{"compound": "In4Ga3As3Sb4", "space_group": "P1", "system": "phosphorus-on-arsenic substitution (next to 4 In), 1 out of 6", "method": "r²SCAN", "ΔE_sub [eV]": 0.08}
{"compound": "ZrWMo2S8", "space_group": "P-6m2", "system": "iron-on-molybdenum substitution, 1 out of 6", "method": "MACE-MPA-0 (machine-learned potential)", "remark": "doubtful: it includes the strain energy of another functional's geometry", "ΔE_sub [eV]": 2.30}
{"compound": "ZrNbAlC", "space_group": "P63mc", "system": "In substituting for Al, 1 in 8", "method": "r2SCAN+SOC", "ΔE_sub [eV]": 0.07}
{"compound": "Ti5Sn3", "space_group": "P63/mcm", "system": "bismuth-on-tin substitution, 1 out of 12", "method": "GAM", "remark": "doubtful: it includes the strain energy of another functional's geometry", "ΔE_sub [eV]": 1.06}
{"compound": "VMoO5", "space_group": "P4/n", "system": "germanium-on-oxygen substitution (2-fold site), 1 out of 20", "method": "PBEsol", "ΔE_sub [eV]": 5.00}
{"compound": "SnHg3Se4", "space_group": "I-42m", "system": "gold-on-mercury substitution (site 2 of 2), 1 out of 12", "method": "r2SCAN+D3(BJ)-ATM", "ΔE_sub [eV]": 0.49}
{"compound": "K2N2O5", "space_group": "P1", "system": "selenium-on-oxygen substitution (site 2 of 5), 1 out of 20", "method": "r²SCAN", "ΔE_sub [eV]": 2.27}
{"compound": "Sc5Si3", "space_group": "P63/mcm", "system": "molybdenum-on-scandium substitution (15-fold site), 1 out of 20", "method": "HSE06", "ΔE_sub [eV]": 1.61}